Q: What does HSE06 on r2SCAN geometries give for an O atom (bonded to 1 In and 2 Ga at 1.89 to 2.09 Å) in In-Ga-O in the amorphous phase (In:Ga at. ratio 1:2) (quenched structure 5, no defects) (remark: such values missed their lab check; a learned potential made the glass)?
A: The oxygen-17 quadrupolar coupling C_Q is 4.71 MHz.

Q: What does RPBE give for diffusion of the pair of substitutional Si and a vacancy on Ti sites along the Σ5 (310)[001] symmetric tilt grain boundary in rock-salt TiN (remark: not checked against measurements)?
A: The activation energy for migration along [001] is 2.99 eV, the activation energy for migration along [1$\bar{3}$0] is 2.89 eV, the excess migration barrier over bulk for the easiest direction is -0.43 eV and the migration barrier in the easiest direction minus the bulk's, plus the segregation energy is -1.58 eV.

Q: What does one-shot HSE06 on r2SCAN+rVV10 orbitals and geometries give for a free-standing (001) slab of monoclinic (P21/c) Hf$_{0.5}$Zr$_{0.5}$O$_2$ with 6 cation layers (Hf and Zr in alternate planes, 2×1 cell, bare, doped with 1 La for Hf and 1 F for O per 53 Å² cell, dopants in the second cation layer at the face with the lower vacuum level before doping) (remark: not checked against measurements; the k-mesh can miss a band edge)?
A: The ionization energy of the face with the higher pre-doping vacuum level is 8.72 eV, the ionisation energy at the face with the lower vacuum level before doping is 8.83 eV, the electron affinity of the surface that had the higher vacuum level before doping is 3.22 eV, the χ, face with the lower vacuum level pre-doping is 3.33 eV and the calculated energy band gap (counting any surface states) is 5.50 eV.

Q: What does LDA on r2SCAN+rVV10 geometries give for an orthorhombic (Pca2_1) Hf$_{0.5}$Zr$_{0.5}$O$_2$(001) ferroelectric capacitor with Mo(110) electrodes at zero bias (8-cation-layer film, cation-ordered, strained bcc Mo electrodes matching the film, abrupt single domain, cubic fluorite taken as zero polarization, Ta in place of Mo in the top electrode's first plane) (remark: not checked against measurements)?
A: The change in mean electron barrier of both interfaces on polarization reversal (P$_{up}$ − P$_{down}$) is -0.02 eV and the energy difference between the two polarisation directions (upward minus downward) is 0.30 J m-2.